Relaxed structures from a DFT study of interstitial Zn near the interface of amorphous HfO2 on amorphous InGaZn4O7

They can include metastable forms and reference structures, such as a clean host or a free molecule. Learned potentials proposed many of the starting structures, and made any amorphous part.

A periodic cell (Ga11Hf40In11O157Zn45, charge +2), relaxed in r2SCAN:
264
Lattice="11 0 0 0 11 0 0 0 26.5684" pbc="T T T"
O 4.317 8.633 0.248
O 10.931 7.146 0.602
O 2.886 6.552 0.66
In 1.428 2.524 0.82
Zn 2.407 8.441 0.942
O 6.738 8.956 0.856
O 9.647 9.472 0.9
Zn 7.208 7.074 0.993
Zn 0.04 10.83 1.013
O 6.099 5.505 1.312
Zn 5.93 1.762 1.356
O 1.273 4.488 1.439
O 5.11 10.978 1.507
O 1.717 10.023 1.584
In 7.921 10.466 1.629
Zn 4.324 6.076 1.904
O 10.827 1.585 2.028
Zn 3.262 0.051 2.129
Zn 10.017 7.923 2.215
O 7.776 1.37 2.427
O 2.609 1.866 2.442
Zn 5.357 9.201 2.368
O 5.455 3.16 2.586
Zn 6.934 4.325 2.633
Ga 9.282 2.295 2.846
O 8.863 4.061 2.804
O 8.225 7.118 2.802
O 4.816 7.551 3.145
Zn 1.451 5.17 3.179
O 3.417 5.411 3.571
O 0.077 6.502 3.626
O 7.039 9.853 3.613
Zn 1.003 1.844 3.691
In 3.748 3.205 3.677
Zn 6.52 7.079 3.936
O 10.261 9.15 3.931
O 4.039 10.536 3.951
In 9.097 5.676 4.168
Zn 5.829 0.255 4.33
O 1.733 3.525 4.416
O 2.291 8.287 4.488
O 10.026 1.86 4.562
O 6.955 5.115 4.562
Ga 3.649 6.917 4.725
Ga 0.478 7.946 4.714
Zn 8.313 8.988 4.811
Zn 10.286 10.934 4.751
O 5.06 2.102 5.023
O 1.34 0.266 5.079
Ga 2.807 9.98 5.128
Zn 6.339 3.485 5.436
O 8.286 7.237 5.679
O 5.221 7.358 5.711
Zn 1.118 4.687 5.9
O 10.086 4.973 5.899
O 8.966 10.395 6.122
Zn 9.642 3.055 6.152
O 2.512 6.085 6.232
O 6.076 10.857 6.34
Zn 6.592 6.152 6.471
O 0.182 7.923 6.528
Ga 1.255 1.37 6.615
Zn 4.742 1.322 6.748
O 7.797 2.469 6.692
Zn 5.412 9.018 6.774
O 3.357 9.44 6.85
Ga 7.737 0.544 6.927
O 0.556 3.029 6.918
O 5.409 4.512 6.937
O 2.915 1.096 7.358
In 9.544 6.617 7.354
Zn 10.393 9.579 7.428
Zn 3.743 5.262 7.565
Zn 2.053 7.681 7.556
O 0.078 0.406 7.657
O 7.7 5.535 8.037
O 6.396 8.3 8.335
Ga 2.72 10.468 8.44
O 5.269 2.006 8.496
In 6.642 3.618 8.453
O 7.736 0.291 8.73
Zn 0.687 3.894 8.733
O 10.747 5.582 8.735
O 9.468 8.404 8.721
O 1.404 9.175 8.727
O 3.498 6.914 8.844
O 2.653 4.149 8.894
Zn 3.363 2.357 9.218
Ga 0.268 0.951 9.422
Zn 4.689 8.342 9.471
Zn 5.771 0.543 9.644
O 4.225 10.235 9.57
In 6.785 6.437 9.709
O 2.078 0.791 9.794
O 10.707 2.62 9.811
In 7.766 9.349 9.775
O 5.367 4.891 10.03
In 0.008 8.97 10.35
Zn 8.31 1.355 10.43
O 7.41 3.129 10.419
O 10.132 10.898 10.36
In 3.308 5.527 10.479
Ga 10.351 5.925 10.479
O 8.5 6.127 10.905
O 6.095 8.021 10.869
O 4.121 2.084 11.033
O 0.635 7.118 11.019
O 6.951 10.975 11.081
Zn 5.607 3.352 11.384
O 8.995 8.866 11.478
In 3.345 10.99 11.522
Zn 8.476 4.273 11.659
O 10.473 4.56 11.731
Zn 10.801 2.631 11.775
O 1.599 9.792 11.882
O 2.323 4.586 12.087
O 3.746 6.917 12.072
Zn 2.102 7.962 12.189
Zn 9.436 10.637 12.241
O 9.109 1.608 12.291
Zn 2.776 2.658 12.407
Zn 8.339 7.417 12.572
Ga 5.189 7.966 12.608
O 4.734 9.758 12.568
Zn 6.402 10.785 12.937
O 1.041 1.816 12.967
Zn 0.583 5.443 13.11
O 5.16 4.015 13.168
O 3.716 0.95 13.446
O 6.581 7.025 13.41
O 8.198 4.105 13.565
Zn 3.503 5.105 13.632
Zn 1.051 10.875 13.699
O 6.552 1.617 13.767
O 1.402 7.121 13.769
Ga 8.284 2.273 13.865
O 9.575 6.662 13.891
O 10.223 9.973 13.868
Zn 6.502 5.091 13.974
Zn 10.762 8.128 14.346
O 7.188 9.58 14.266
O 2.963 3.205 14.407
O 10.937 4.264 14.646
Zn 4.082 10.268 14.592
Hf 4.818 2.234 14.68
O 4.537 8.207 14.687
O 2.188 9.719 14.86
Hf 1.145 2.689 14.989
O 9.322 1.52 15.182
Hf 9.286 5.26 15.357
O 3.112 5.759 15.429
Hf 2.587 7.717 15.416
Hf 8.754 10.325 15.371
Hf 6.519 7.842 15.533
O 0.995 0.854 15.605
O 7.267 5.894 15.616
O 4.764 0.678 16.006
O 5.102 3.763 16.035
O 8.473 8.346 16.12
O 8.194 3.756 16.227
O 0.656 7.92 16.163
O 7.535 0.45 16.544
O 10.267 9.989 16.612
O 1.823 3.315 16.817
Hf 1.322 10.275 16.874
O 5.364 6.562 17.009
O 5.873 9.093 17.012
Hf 3.379 4.633 17.11
O 9.813 6.023 17.143
Hf 8.721 2.064 17.217
O 2.912 8.777 17.175
Hf 6.586 4.705 17.37
Hf 10.103 8.033 17.47
Hf 5.836 0.058 17.66
O 1.936 0.698 18.098
O 10.227 3.507 18.077
Hf 4.461 7.915 18.191
O 10.134 1.02 18.296
O 7.224 2.844 18.323
O 2.952 6.22 18.313
Hf 0.89 2.304 18.515
O 4.865 4.259 18.499
O 0.337 9.384 18.648
O 7.659 5.801 18.739
O 8.748 8.657 18.931
O 7.464 0.264 19.015
O 4.71 9.873 18.963
O 5.072 1.487 19.215
O 2.284 3.792 19.238
Hf 9.531 5.101 19.185
O 0.265 6.845 19.346
Hf 9.335 10.603 19.564
O 5.609 7.411 19.846
Hf 4.156 3.221 20.084
Hf 1.829 5.672 20.075
Hf 7.167 1.97 20.302
Hf 7.631 7.692 20.3
O 8.606 3.624 20.388
Hf 1.032 8.751 20.386
O 0.581 1.989 20.519
Hf 4.315 10.962 20.545
O 2.73 7.561 20.611
O 2.357 10.294 20.567
O 10.906 4.671 20.756
O 8.939 1.104 20.858
O 8.943 6.396 20.936
O 5.867 3.405 21.108
O 10.835 10.322 21.061
O 3.286 1.66 21.171
O 3.548 5.008 21.206
O 8.305 9.507 21.307
O 6.122 0.503 21.442
Hf 9.962 2.724 21.569
Hf 4.643 7.366 21.671
Hf 1.537 0.707 21.815
O 4.669 9.432 21.88
O 10.899 7.971 22.105
O 6.666 7.968 22.178
O 1.375 5.955 22.339
Hf 10.194 5.872 22.44
O 7.816 2.51 22.697
O 5.671 5.874 22.702
Hf 6.52 10.03 22.724
Hf 9.817 9.864 22.845
O 1.691 3.276 22.95
O 10.798 1.133 22.959
Hf 6.503 4.047 22.962
O 1.595 9.708 23.012
Hf 2.928 4.681 23.149
O 10.255 3.923 23.212
O 8.23 5.467 23.418
O 3.521 7.366 23.378
Hf 1.48 7.707 23.498
O 4.586 3.457 23.624
O 8.214 10.858 23.602
O 2.327 1.007 23.755
O 8.762 8.268 23.821
Hf 7.071 7.043 24.08
O 5.669 0.543 24.252
Hf 0.482 2.495 24.465
O 10.93 6.711 24.538
O 5.885 8.804 24.543
Hf 7.718 1.509 24.662
O 10.729 9.659 24.748
Hf 4.002 1.876 24.838
Zn 9.077 4.152 24.898
O 2.47 5.728 24.873
O 7.121 3.57 24.977
Hf 1.76 10.472 24.956
O 9.492 2.1 25.123
O 5.567 6.107 25.305
Hf 3.948 7.221 25.435
O 2.092 8.453 25.357
O 2.345 2.926 25.556
O 10.931 4.12 25.74
Hf 9.794 8.088 25.658
O 3.583 0.011 25.77
O 8.173 6.922 25.901
O 0.752 0.903 26.036
Hf 5.499 10.191 26.047
Zn 5.829 4.365 26.259
O 7.189 0.451 26.386
O 5.026 2.585 26.38
Hf 1.04 5.659 26.37

A periodic cell (Ga11Hf40In11O157Zn45, charge +2), relaxed in r2SCAN:
264
Lattice="11 0 0 0 11 0 0 0 26.5684" pbc="T T T"
O 4.262 8.677 0.214
O 10.993 7.188 0.6
O 2.894 6.545 0.654
In 1.376 2.526 0.827
O 6.695 8.915 0.826
Zn 2.262 8.386 0.906
O 9.606 9.453 0.917
Zn 7.218 7.032 0.984
Zn 10.981 10.835 1.005
O 6.094 5.482 1.301
Zn 5.915 1.754 1.373
O 1.26 4.494 1.44
O 1.695 10.035 1.504
O 5.09 10.971 1.487
In 7.849 10.386 1.675
Zn 4.322 6.007 1.908
O 10.774 1.572 2.026
Zn 3.223 0.06 2.118
Zn 5.068 9.091 2.063
Zn 10.017 7.908 2.23
O 2.571 1.863 2.44
O 7.721 1.258 2.551
O 5.428 3.164 2.572
Zn 6.889 4.364 2.695
O 8.838 4.028 2.756
O 8.224 7.101 2.774
Ga 9.222 2.26 2.863
O 4.771 7.546 3.089
Zn 1.449 5.162 3.187
O 3.419 5.386 3.573
O 0.063 6.495 3.611
Zn 0.967 1.866 3.689
In 3.745 3.169 3.698
O 7.074 9.66 3.699
Zn 6.565 7.636 3.853
O 10.308 9.153 3.949
O 4.016 10.514 3.918
In 9.06 5.647 4.154
Zn 5.83 0.122 4.303
O 1.734 3.52 4.422
O 2.304 8.27 4.486
O 10.026 1.861 4.566
O 7.043 4.954 4.635
Ga 3.687 6.909 4.694
Ga 0.498 7.913 4.72
Zn 10.338 10.943 4.768
Zn 8.467 8.996 4.938
O 5.056 2.028 5.003
O 1.364 0.273 5.088
Ga 2.813 9.965 5.127
Zn 6.375 3.356 5.441
O 5.29 7.391 5.625
O 8.328 7.211 5.668
Zn 1.133 4.691 5.905
O 10.111 4.965 5.881
Zn 9.653 3.061 6.155
O 2.549 6.081 6.223
O 9.043 10.416 6.173
Zn 6.607 6.06 6.308
O 6.119 10.826 6.325
O 0.206 7.897 6.534
Ga 1.286 1.374 6.626
Zn 4.769 1.28 6.744
O 7.827 2.436 6.718
Zn 5.439 8.991 6.78
O 3.38 9.434 6.847
Ga 7.764 0.528 6.946
O 0.575 3.027 6.923
O 5.396 4.466 6.909
In 9.546 6.59 7.348
O 2.942 1.09 7.374
Zn 10.473 9.557 7.47
Zn 3.759 5.234 7.559
Zn 2.078 7.661 7.551
O 0.129 0.397 7.675
O 7.684 5.524 7.988
O 6.409 8.314 8.349
In 6.642 3.616 8.438
Ga 2.729 10.459 8.442
O 5.291 1.982 8.491
O 7.746 0.273 8.746
Zn 0.699 3.883 8.738
O 10.749 5.565 8.732
O 9.487 8.385 8.728
O 1.414 9.16 8.723
O 3.515 6.906 8.84
O 2.663 4.137 8.896
Zn 3.386 2.345 9.208
Ga 0.286 0.947 9.439
Zn 4.697 8.338 9.479
O 4.233 10.226 9.574
Zn 5.784 0.529 9.653
In 6.789 6.438 9.656
O 2.094 0.778 9.806
O 10.717 2.614 9.819
In 7.786 9.339 9.781
O 5.375 4.888 10.016
Zn 8.311 1.355 10.43
O 7.413 3.126 10.412
In 0.021 8.96 10.364
O 10.146 10.886 10.365
In 3.317 5.518 10.472
Ga 10.35 5.92 10.472
O 8.496 6.125 10.881
O 6.104 7.997 10.868
O 4.131 2.083 11.031
O 0.644 7.102 11.02
O 6.964 10.964 11.094
Zn 5.614 3.355 11.375
O 9.006 8.856 11.486
In 3.349 10.985 11.523
Zn 8.468 4.277 11.65
O 10.466 4.561 11.732
Zn 10.802 2.634 11.782
O 1.605 9.78 11.885
O 2.322 4.581 12.079
O 3.752 6.898 12.082
Zn 2.112 7.951 12.19
Zn 9.43 10.635 12.239
O 9.112 1.607 12.29
Zn 2.782 2.656 12.4
Zn 8.334 7.399 12.559
Ga 5.197 7.956 12.594
O 4.734 9.746 12.563
Zn 6.398 10.781 12.941
O 1.046 1.813 12.966
Zn 0.585 5.442 13.102
O 5.163 4.012 13.162
O 3.722 0.943 13.444
O 6.581 7.023 13.415
O 8.197 4.106 13.561
Zn 3.508 5.11 13.619
Zn 1.049 10.874 13.696
O 6.553 1.615 13.768
O 1.397 7.12 13.769
Ga 8.284 2.274 13.86
O 9.569 6.662 13.888
O 10.22 9.975 13.868
Zn 6.5 5.088 13.976
Zn 10.757 8.129 14.34
O 7.18 9.58 14.273
O 2.967 3.204 14.403
O 10.938 4.264 14.644
Zn 4.082 10.263 14.592
Hf 4.82 2.233 14.677
O 4.532 8.21 14.697
O 2.185 9.72 14.86
Hf 1.149 2.691 14.986
O 9.317 1.521 15.181
Hf 9.286 5.26 15.353
O 3.112 5.76 15.419
Hf 2.583 7.718 15.415
Hf 8.75 10.327 15.37
Hf 6.516 7.843 15.532
O 0.992 0.858 15.606
O 7.266 5.895 15.617
O 4.762 0.679 16.006
O 5.106 3.766 16.03
O 8.47 8.348 16.122
O 8.192 3.759 16.226
O 0.651 7.922 16.16
O 7.532 0.451 16.545
O 10.263 9.992 16.611
O 1.826 3.316 16.816
Hf 1.318 10.277 16.871
O 5.358 6.56 17.009
O 5.87 9.091 17.017
Hf 3.381 4.636 17.099
O 9.809 6.023 17.141
Hf 8.719 2.066 17.212
O 2.905 8.778 17.175
Hf 6.584 4.708 17.367
Hf 10.098 8.035 17.466
Hf 5.832 0.057 17.659
O 1.932 0.698 18.099
O 10.225 3.509 18.074
Hf 4.455 7.917 18.188
O 10.13 1.022 18.295
O 7.221 2.847 18.32
O 2.945 6.219 18.306
Hf 0.888 2.305 18.514
O 4.861 4.258 18.494
O 0.332 9.389 18.645
O 7.655 5.811 18.74
O 8.747 8.66 18.933
O 7.457 0.264 19.015
O 4.702 9.875 18.963
O 5.065 1.488 19.214
O 2.279 3.791 19.242
Hf 9.529 5.102 19.18
O 0.262 6.85 19.343
Hf 9.33 10.607 19.561
O 5.602 7.407 19.842
Hf 4.15 3.221 20.079
Hf 1.828 5.677 20.065
Hf 7.16 1.973 20.296
Hf 7.626 7.683 20.287
O 8.598 3.629 20.386
Hf 1.025 8.752 20.38
O 0.575 1.991 20.519
Hf 4.31 10.963 20.547
O 2.726 7.567 20.604
O 2.353 10.293 20.576
O 10.903 4.672 20.751
O 8.932 1.108 20.854
O 8.944 6.398 20.928
O 5.861 3.408 21.105
O 10.829 10.325 21.059
O 3.281 1.66 21.176
O 3.55 5.019 21.194
O 8.297 9.512 21.312
O 6.12 0.506 21.437
Hf 9.954 2.727 21.566
Hf 4.64 7.367 21.668
Hf 1.528 0.708 21.815
O 4.675 9.431 21.877
O 10.889 7.977 22.104
O 6.669 7.956 22.167
O 1.371 5.963 22.331
Hf 10.193 5.872 22.431
O 7.814 2.513 22.697
O 5.655 5.877 22.716
Hf 6.542 10.022 22.7
Hf 9.821 9.874 22.852
O 10.784 1.139 22.953
O 1.696 3.293 22.957
Hf 6.501 4.051 22.955
O 1.57 9.722 23.024
Hf 2.933 4.698 23.136
O 10.252 3.928 23.208
O 8.223 5.475 23.404
O 3.511 7.368 23.375
Hf 1.47 7.715 23.49
O 4.582 3.467 23.623
O 8.213 10.867 23.605
O 2.292 1.021 23.766
O 8.755 8.281 23.831
Hf 7.07 7.045 24.081
O 5.673 0.561 24.25
Hf 0.477 2.498 24.459
O 10.928 6.715 24.537
O 5.894 8.822 24.524
Hf 7.71 1.515 24.665
Hf 3.977 1.904 24.84
O 10.713 9.672 24.765
Zn 9.071 4.16 24.895
O 2.474 5.722 24.873
O 7.117 3.581 24.97
Hf 1.748 10.481 24.974
O 9.485 2.108 25.118
O 5.567 6.131 25.319
O 2.074 8.45 25.346
Hf 3.935 7.221 25.433
O 2.331 2.933 25.576
O 3.582 0.03 25.745
O 10.92 4.123 25.738
Hf 9.792 8.091 25.663
O 8.191 6.896 25.896
O 0.727 0.913 26.036
Hf 5.503 10.232 25.99
Zn 5.834 4.359 26.26
O 7.187 0.456 26.409
O 5.031 2.577 26.374
Hf 1.042 5.649 26.36

A periodic cell (Ga11Hf40In11O157Zn45, charge +2), relaxed in r2SCAN:
264
Lattice="11 0 0 0 11 0 0 0 26.5684" pbc="T T T"
O 4.264 8.677 0.212
O 10.995 7.187 0.599
O 2.896 6.544 0.653
In 1.375 2.527 0.828
O 6.696 8.914 0.826
Zn 2.263 8.384 0.905
O 9.607 9.452 0.917
Zn 7.22 7.032 0.983
Zn 10.98 10.835 1.002
O 6.094 5.482 1.301
Zn 5.913 1.755 1.378
O 1.262 4.495 1.44
O 1.697 10.038 1.493
O 5.092 10.971 1.487
In 7.849 10.386 1.675
Zn 4.323 6.006 1.909
O 10.773 1.572 2.026
Zn 3.224 0.061 2.117
Zn 5.069 9.09 2.061
Zn 10.017 7.907 2.229
O 2.57 1.863 2.441
O 7.719 1.259 2.549
O 5.424 3.168 2.572
Zn 6.888 4.365 2.696
O 8.837 4.029 2.755
O 8.224 7.101 2.775
Ga 9.221 2.261 2.862
O 4.771 7.546 3.089
Zn 1.448 5.162 3.188
O 3.418 5.386 3.574
O 0.062 6.496 3.611
Zn 0.966 1.865 3.69
In 3.743 3.17 3.7
O 7.074 9.661 3.699
Zn 6.564 7.635 3.853
O 10.307 9.154 3.949
O 4.014 10.515 3.918
In 9.059 5.647 4.155
Zn 5.828 0.12 4.304
O 1.732 3.521 4.422
O 2.303 8.271 4.486
O 10.024 1.861 4.565
O 7.042 4.954 4.635
Ga 3.686 6.909 4.694
Ga 0.497 7.913 4.721
Zn 10.337 10.944 4.769
Zn 8.466 8.997 4.938
O 5.055 2.028 5.003
O 1.363 0.274 5.088
Ga 2.812 9.966 5.128
Zn 6.374 3.356 5.441
O 5.29 7.391 5.625
O 8.327 7.211 5.668
Zn 1.132 4.691 5.906
O 10.111 4.966 5.881
Zn 9.652 3.062 6.155
O 2.547 6.082 6.224
O 9.042 10.416 6.174
Zn 6.606 6.06 6.308
O 6.117 10.826 6.325
O 0.204 7.898 6.534
Ga 1.284 1.375 6.626
Zn 4.768 1.28 6.744
O 7.826 2.437 6.718
Zn 5.438 8.991 6.781
O 3.378 9.433 6.847
Ga 7.763 0.528 6.947
O 0.573 3.027 6.923
O 5.395 4.467 6.909
In 9.545 6.591 7.348
O 2.941 1.089 7.373
Zn 10.472 9.557 7.471
Zn 3.758 5.235 7.559
Zn 2.078 7.663 7.551
O 0.128 0.398 7.676
O 7.683 5.524 7.988
O 6.408 8.314 8.349
In 6.641 3.617 8.438
Ga 2.728 10.46 8.443
O 5.29 1.982 8.491
O 7.745 0.274 8.747
Zn 0.698 3.883 8.738
O 10.748 5.565 8.732
O 9.486 8.385 8.729
O 1.413 9.16 8.724
O 3.515 6.906 8.841
O 2.663 4.137 8.896
Zn 3.385 2.345 9.209
Ga 0.285 0.947 9.44
Zn 4.696 8.339 9.479
O 4.232 10.226 9.574
Zn 5.783 0.53 9.653
In 6.788 6.438 9.656
O 2.093 0.779 9.807
O 10.716 2.614 9.82
In 7.785 9.339 9.782
O 5.374 4.889 10.015
Zn 8.31 1.356 10.431
O 7.412 3.127 10.412
In 0.02 8.96 10.364
O 10.146 10.886 10.366
In 3.317 5.518 10.473
Ga 10.349 5.921 10.472
O 8.495 6.125 10.881
O 6.103 7.997 10.868
O 4.131 2.083 11.032
O 0.644 7.102 11.02
O 6.963 10.965 11.094
Zn 5.614 3.355 11.375
O 9.005 8.856 11.486
In 3.349 10.985 11.523
Zn 8.468 4.277 11.651
O 10.465 4.562 11.732
Zn 10.802 2.635 11.782
O 1.605 9.78 11.885
O 2.321 4.581 12.08
O 3.752 6.898 12.083
Zn 2.112 7.951 12.189
Zn 9.431 10.635 12.239
O 9.112 1.608 12.29
Zn 2.781 2.657 12.4
Zn 8.333 7.399 12.559
Ga 5.197 7.956 12.595
O 4.734 9.746 12.564
Zn 6.398 10.781 12.942
O 1.046 1.814 12.968
Zn 0.584 5.444 13.102
O 5.163 4.013 13.162
O 3.722 0.943 13.445
O 6.58 7.023 13.416
O 8.197 4.107 13.562
Zn 3.508 5.111 13.618
Zn 1.05 10.875 13.697
O 6.554 1.615 13.768
O 1.398 7.121 13.769
Ga 8.284 2.275 13.86
O 9.57 6.662 13.888
O 10.221 9.976 13.868
Zn 6.5 5.088 13.977
Zn 10.757 8.129 14.339
O 7.18 9.58 14.273
O 2.968 3.205 14.404
O 10.939 4.266 14.645
Zn 4.082 10.264 14.592
Hf 4.82 2.233 14.677
O 4.532 8.211 14.697
O 2.185 9.722 14.861
Hf 1.149 2.692 14.986
O 9.318 1.522 15.181
Hf 9.287 5.261 15.353
O 3.113 5.761 15.419
Hf 2.583 7.719 15.414
Hf 8.75 10.327 15.369
Hf 6.516 7.843 15.532
O 0.992 0.86 15.609
O 7.267 5.896 15.617
O 4.763 0.68 16.006
O 5.109 3.767 16.03
O 8.47 8.348 16.122
O 8.194 3.76 16.227
O 0.651 7.924 16.16
O 7.533 0.452 16.546
O 10.263 9.994 16.611
O 1.828 3.317 16.817
Hf 1.319 10.278 16.871
O 5.359 6.559 17.01
O 5.872 9.091 17.017
Hf 3.383 4.636 17.098
O 9.81 6.024 17.142
Hf 8.721 2.066 17.212
O 2.905 8.777 17.176
Hf 6.585 4.708 17.367
Hf 10.098 8.036 17.465
Hf 5.833 0.057 17.659
O 1.934 0.697 18.101
O 10.228 3.509 18.075
Hf 4.456 7.917 18.188
O 10.131 1.022 18.297
O 7.223 2.845 18.319
O 2.947 6.218 18.306
Hf 0.89 2.305 18.514
O 4.862 4.257 18.494
O 0.333 9.388 18.645
O 7.656 5.81 18.741
O 8.748 8.659 18.933
O 7.458 0.262 19.016
O 4.702 9.875 18.963
O 5.067 1.488 19.215
O 2.28 3.789 19.244
Hf 9.53 5.101 19.18
O 0.265 6.85 19.346
Hf 9.332 10.606 19.561
O 5.604 7.407 19.841
Hf 4.152 3.22 20.078
Hf 1.83 5.676 20.066
Hf 7.162 1.972 20.295
Hf 7.628 7.682 20.287
O 8.6 3.628 20.385
Hf 1.026 8.751 20.379
O 0.577 1.99 20.52
Hf 4.312 10.962 20.548
O 2.728 7.567 20.604
O 2.354 10.291 20.577
O 10.905 4.672 20.752
O 8.933 1.107 20.854
O 8.947 6.397 20.929
O 5.863 3.407 21.105
O 10.831 10.324 21.059
O 3.283 1.659 21.177
O 3.553 5.02 21.194
O 8.299 9.511 21.312
O 6.121 0.505 21.437
Hf 9.955 2.725 21.566
Hf 4.642 7.366 21.667
Hf 1.53 0.707 21.816
O 4.677 9.43 21.877
O 10.892 7.977 22.105
O 6.671 7.954 22.167
O 1.374 5.963 22.331
Hf 10.197 5.871 22.431
O 7.817 2.513 22.697
O 5.657 5.876 22.716
Hf 6.544 10.021 22.7
Hf 9.823 9.873 22.852
O 10.786 1.139 22.953
O 1.701 3.294 22.959
Hf 6.504 4.05 22.955
O 1.572 9.723 23.026
Hf 2.938 4.698 23.136
O 10.255 3.927 23.208
O 8.226 5.473 23.404
O 3.514 7.37 23.376
Hf 1.474 7.715 23.49
O 4.585 3.467 23.624
O 8.216 10.866 23.604
O 2.293 1.021 23.768
O 8.758 8.28 23.831
Hf 7.072 7.045 24.081
O 5.676 0.559 24.249
Hf 0.48 2.497 24.459
O 10.931 6.714 24.537
O 5.897 8.821 24.524
Hf 7.712 1.514 24.666
Hf 3.979 1.904 24.842
O 10.715 9.672 24.766
Zn 9.073 4.158 24.895
O 2.477 5.723 24.871
O 7.12 3.58 24.97
Hf 1.749 10.481 24.977
O 9.487 2.108 25.117
O 5.57 6.13 25.318
O 2.075 8.448 25.346
Hf 3.938 7.22 25.433
O 2.334 2.934 25.578
O 3.585 0.03 25.745
O 10.923 4.121 25.739
Hf 9.795 8.09 25.663
O 8.193 6.896 25.896
O 0.728 0.916 26.036
Hf 5.505 10.231 25.989
Zn 5.837 4.358 26.259
O 7.191 0.451 26.406
O 5.036 2.575 26.374
Hf 1.045 5.648 26.359
